DFT results

an extra Ag atom in amorphous SiOₓ with x = 1.5 (Fermi level at mid-gap) was studied in PBEsol on r²SCAN geometries (remark: not checked against measurements; the glass is a bond-switching model; charge or spin leaves the guest in some cells), where its ground-state charge state equals 0.00 e.

an O vacancy plus F close to the interface between orthorhombic-phase Hf0.5Zr0.5O2(100) and amorphous SiO2 (z = 5.7 Å into amorphous SiO2, with z = 0 at interface 1) was studied in HSE06 hybrid DFT (remark: one site in one model; shallow levels aren't counted), where its preferred charge state with EF at the top of the valence band of orthorhombic Hf0.5Zr0.5O2 equals 1 e and its lowest-formation-energy charge state at the CBM of orthorhombic Hf0.5Zr0.5O2 equals -1 e.